CdZnGe2Bi4 (space group I-4), (001) biaxial strain, ε = -4.5% by DFT (PBEsol) → atomic volume 31.5 Å3/atom
PtPdSe4 (space group P-1) by r²SCAN+D3(BJ) → atomic volume 20.2 Å3/atom
Zn6ZrO8 (space group Fm-3m) by DFT (r2SCAN) → atomic volume 10.7 Å3/atom
HgIn4As4Se (space group R3m) by DFT (PBEsol) → atomic volume 28.3 Å3/atom
Pb3SnSTe3 (space group R3m) by DFT (r2SCAN) → atomic volume 32.0 Å3/atom
CaMgS2 (space group P4/mmm), (001) biaxial strain, ε = +2.4% by hybrid DFT (HSE06) → atomic volume 21.3 Å3/atom
KHBrI (space group P1) by DFT (PBEsol) (remark: doubtful) → atomic volume 37.2 Å3/atom
La2PtAl3 (space group R-3m), at 2 GPa by DFT (r2SCAN) → atomic volume 20.7 Å3/atom